Computed values

Q: What does r²SCAN+rVV10 give for monoclinic Mg5CrAs4 [P2_1/m, #11] (remark: the magnetic order is undecided)?
A: The total magnetic moment per atom is 0.40 Bohr magnetons per atom.

Q: What does DFT (r2SCAN) give for monoclinic MgCdZnO3 [Pm, #6]?
A: The total magnetic moment per atom is 0.00 Bohr magnetons per atom.

Q: What does DFT (r2SCAN) give for tetragonal Sr4SnO5 [I4/mmm, #139]?
A: The total magnetic moment per atom is 0.00 Bohr magnetons per atom.

Task: estimate the DFT (r2SCAN) result for trigonal YTiN [P-3, #147] (remark: the magnetic order is undecided).
Answer: total magnetic moment per atom 0.05 Bohr magnetons per atom